DFT results

Mo3Se2Te6W, 2D sheet | MACE-MPA-0 (machine-learned potential) | mixing energy relative to isostructural W2SeTe3 and Mo2SeTe3 sheets 5.122 meV/atom